Simulation summary

| formula | space group | functional | width of hyperbolic range [eV] | mean interband ε2 from 800 to 2500 nm |
|---|---|---|---|---|
| V-Mo compound VMo5 | Cmmm | r2SCAN | 0.00 | 31 |
| Ni4ZnSi | C2/m | r2SCAN | 0.00 | 33 |
| Rh-Pd-Al compound RhPd2Al2 | Cmmm | r2SCAN | 0.00 | 25 |
| calcium cobalt rhodium boride Ca2Co3Rh2B4 | Fmmm | r2SCAN | 0.00 | 28 |
| Au-Zn-Ga compound Au3ZnGa2 | Pmmn | r2SCAN | 0.00 | 49 |
| Sc-Cu-Au compound Sc3Cu2Au | P-3m1 | r2SCAN | 0.00 | 21 |
| La-Pt-In-Ga compound LaPtInGa2 | P4/nmm | r2SCAN | 0.00 | 29 |
| Zr-Ta compound Zr5Ta | Cm | r2SCAN | 0.00 | 57 |
| Zr-Pt-Zn compound Zr2Pt2Zn3 | C2/m | r2SCAN | 0.00 | 29 |
| samarium telluride Sm2Te5 | Cmcm | r2SCAN+rVV10 | 1.74 | 10 |
| La2Cu4Zn3In | P-4m2 | r2SCAN | 0.00 | 47 |
| Mg-Au-Zn compound Mg2AuZn6 | C2/m | r2SCAN | 0.00 | 56 |